First-principles data

Sn6GeSi5 (space group P3m1), +1.5% biaxial strain in the (11-20) plane, other dimensions held by r²SCAN -> average nearest-neighbor distance 2.565 Å, minimum first-shell distance around Si 2.398 Å, distance from Si to its farthest first-shell neighbor 2.650 Å